Simulation summary

When the gas-phase reaction MoO2Br2 + Si(OH)(NH2)3 → MoO2(OSi(NH2)3)Br + HBr (second reactant: a molecular model of a silanol on nitride; surface modeled: silicon nitride) is calculated with PW6B95-D3(BJ)//ωB97X-D3(BJ) (remark: not checked against measurements; another of the model's groups binds in the highest saddle, which may lie too low), the 298 K activation enthalpy for the singlet channel measured from the separated-reactant asymptote is -5.4 kJ mol⁻¹. We ran PBEsol on a SrTiO₃/CaHfO₃ superlattice (perovskite structure, (111) orientation) (3 and 1 cation planes in turn, stress-free, space group R3, pseudocubic axes a ≤ b ≤ c, single domain at 0 K and fixed strain) (remark: the same calculation in r2SCAN+rVV10 missed its lab check; the cell is polar, so this may be a frozen ferroelectric's response; omits the quantum motion that keeps real SrTiO3 non-polar) and found that its smallest principal component of the static permittivity tensor is 63.4, its median eigenvalue of the static permittivity tensor εs is 73.1 and its static dielectric constant εs (largest principal component) is 73.6.